Simulation summary

- bare Ti(0001), surface Ti atom (bonded to H and 9 Ti; level with the adsorbate-free surface's top heavy atom; one of 2 alike) beside the adsorbed product of the step NH3 → NH2* + H* (NH3 dissociates at a bond to H), coverage 0.84 per nm²: r²SCAN+rVV10 (remark: the product may have lower forms) r(Ti-H) 1.97 Å, min. Ti-Ti bond distance 2.75 Å, longest Ti–Ti bond length 3.00 Å